Within TPSSh, H₈Fe₃P₂O₁₂ (P2₁/c, no. 14) is found to have a theoretical band gap Eg of 2.56 eV.